## monoclinic ZrO$_2$, (Ta$_\text{Zr}$–Y$_\text{Zr}$) defect complex, charge -1, spin 1/2, about C1 symmetry, nucleus: Zr with 7 O at 2.07 to 2.26 Å, 3.46 Å from the atom with the most spin
DD-PBE0 on HSE06 geometries results
remark: hardly checked against measurements for such a metal; the isotropic part is numerically unsure by about 3 MHz; the isotropic part lacks core polarization
isotropic ⁹¹Zr hyperfine coupling a: -4.85 MHz